Computed values

sinoite (Si2N2O), B_Si-P_Si associate, charge state +1, total spin 1/2, approximate point group C1; r²SCAN on HSE06 geometries (remark: not fully relaxed); net unpaired spin on all boron atoms combined -0.01 electrons; net unpaired spin on all nitrogen atoms combined 0.91 electrons; net unpaired spin on all oxygen atoms combined 0.12 electrons; net unpaired spin on all phosphorus atoms combined 0.00 electrons; net unpaired spin on all silicon atoms combined -0.01 electrons
HfSiO4 (I41/amd), B on Si's site next to Si on Hf's site, charge -2, spin 1/2, about Cs symmetry; DFT-HSE06; net unpaired spin on all boron atoms combined 0.00 electrons; net unpaired spin on all hafnium atoms combined 0.01 electrons; net unpaired spin on all oxygen atoms combined 0.36 electrons; net unpaired spin on all silicon atoms combined 0.63 electrons
h-BN, B_N-V_N associate, experimental lattice parameters, q = 0, S = 1/2, approximately Cs symmetry; DD-PBE0 on HSE06 geometries; net unpaired spin on all boron atoms combined 0.83 electrons; net unpaired spin on all nitrogen atoms combined 0.16 electrons
wurtzite GaN, B_Ga-F_i associate, Q = 0, S = 1/2, point group ~Cs; DFT-HSE06; net unpaired spin on all boron atoms combined 0.01 electrons; net unpaired spin on all fluorine atoms combined 0.06 electrons; net unpaired spin on all gallium atoms combined 0.01 electrons; net unpaired spin on all nitrogen atoms combined 0.92 electrons